formula  symmetry  system  theory  remark  result
tetragonal Y5Ni2Bi (001) surface  I4/mcm  non-spin-polarized  r2SCAN  -  surface energy 0.80 J/m2
orthorhombic Ba3Nb16O23  Cmmm  Cl in an interstitial position  r2SCAN  -  volume that one added Cl atom takes up 19.4 Å³; change of the cell's net moment with one Cl atom added 0.00 μB
triclinic Ca12PtV7O32  P1  -  r2SCAN  the magnetic order is undecided  net magnetic moment 0.02 μB/atom
monoclinic W2O3(PO4)2  P2_1/m  Si-for-P substitution  the study of a defect (r²SCAN, against HSE06's band edges, with one trapped carrier's self-interaction removed)  -  defect's formation energy in mid-gap, under the growth that favours it 1.61 eV
cubic Pd2InAl  Fm-3m  -  r2SCAN  -  bulk modulus 152 GPa
MgZr3N  Cmcm  (021) surface  r2SCAN  -  surface energy 1.69 J/m2
CdBeTe2  I-42d  (114) surface  r²SCAN+rVV10  -  surface energy 0.60 J/m2
orthorhombic Sr4AuZn3 (001) surface  Pmm2  -  r2SCAN  -  adsorption energy of whole N2 in r2SCAN -0.40 eV
CuHgInTe3  Cm  neutral Cu vacancy, Cu-rich  r2SCAN  -  formation energy 0.40 eV
monoclinic CrGa15Bi8P8  C2  -  r²SCAN+rVV10  -  volume 25.0 Å³/atom
La3CuSn2  Pnma  -  r²SCAN+rVV10  -  volume 29.9 Å³/atom
cubic FeIr3  Pm-3m  -  r2SCAN  -  energy of the cheapest swap of two unlike atoms 0.14 eV
AgInS2  Pna21  -  an optimally tuned hybrid (PBE-based, with a spin-orbit correction)  -  theoretical excess of the least direct gap over the band gap, by the optimally tuned hybrid 0.00 eV
orthorhombic Ba3TaAs3O  Pnma  Zr-for-Ta substitution  the study of a defect (r²SCAN+rVV10, against HSE06's band edges)  -  defect's formation energy in mid-gap, under the growth that favours it 0.27 eV; defect's formation energy in mid-gap on its cheapest site, under the growth that favours it 0.27 eV
rhombohedral HgInPSe (01-18) surface  R3m  -  r²SCAN+rVV10  -  surface energy 0.58 J/m2
monoclinic AuSn7Ge16O48  C2  -  r2SCAN  -  formation energy -1.66 eV/atom
Hf3Ni4Ge4  Immm  -  LDA  -  formation energy -0.76 eV/atom
Sr8P5F  P1  (-111) surface  r²SCAN+rVV10  -  surface energy 0.71 J/m2
LiGeTaO5  C2/c  -  HSE06  -  theoretical least direct gap 5.52 eV; theoretical band gap with spin-orbit coupling 5.48 eV; density 5.63 g/cm³; energy above competing phases -19 meV/atom
monoclinic CsTl3Bi2  C2/m  -  r²SCAN+rVV10  -  volume 36.1 Å³/atom
orthorhombic BaCaTi2O6 (100) surface  Amm2  -  r²SCAN+rVV10  -  surface energy 1.31 J/m2
hexagonal Ba3ZnSb2O9  P6_3/mmc  -  HSE06  -  least vertical distance from the electrons' band to the next, near its edge, in HSE06, up to 5 eV 0.77 eV
AlSbO4  Cmmm  (010) surface  r2SCAN  -  surface energy 0.82 J/m2
orthorhombic HfSbTe (011) surface  Immm  -  r²SCAN+rVV10  -  work function 4.82 eV